Calculated properties

At the DFT (PBEsol) level, AlPdBa (space group P2_13) shows a formation energy of -0.57 eV/atom.
At the HSE06 hybrid DFT level, Hg2SnSe4 (space group I-42m) shows a formation energy of -0.35 eV/atom.
According to r2SCAN meta-GGA, Hg2SrNa (space group Amm2) has a formation energy of -0.38 eV/atom.
According to r²SCAN+rVV10, TlICl (space group P4/nmm) has a formation energy of -0.75 eV/atom.
At the r²SCAN+rVV10 level, La2H5 (space group I4_1/amd) shows a formation energy of -0.74 eV/atom.
According to r2SCAN meta-GGA, Al2Pt2Sr (space group P4/nmm) has a formation energy of -1.06 eV/atom.
At the HSE06 hybrid DFT level, Hg2Ge2O5 (space group C2) shows a formation energy of -1.21 eV/atom.
According to r2SCAN meta-GGA, wurtzite lanthanum nitride has a formation energy of -1.50 eV/atom. Experimentally, LaN (Fm-3m) has a formation enthalpy of -299.4 kJ/mol (298 K).
According to r2SCAN meta-GGA, AlRuMg2 (space group F-43m) has a formation energy of -0.17 eV/atom.
According to r2SCAN meta-GGA, Ta3Sn (space group Pm-3n) has a formation energy of -0.08 eV/atom.
According to optB86b-vdW, PtPdLi2 (space group R-3m) has a formation energy of -0.50 eV/atom.
According to HSE06 hybrid DFT, Ba3SeS2 (space group P-3m1) has a formation energy of -2.30 eV/atom.
At the r²SCAN+rVV10 level, zinc-blende LiI (space group F-43m) shows a formation energy of -1.36 eV/atom. As measured, LiI (NaCl type, Fm-3m) has a formation enthalpy of -64.6 kcal/mol, or -1.4 eV/atom (298 K).
According to r2SCAN meta-GGA, TaTiLaO6 (space group P2_12_12_1) has a formation energy of -3.47 eV/atom.
At the r2SCAN meta-GGA level, Nb3K3RbSbO12 (space group R3m) shows a formation energy of -2.50 eV/atom.
At the r²SCAN+rVV10 level, Li2KF3 (space group P-62m) shows a formation energy of -2.99 eV/atom.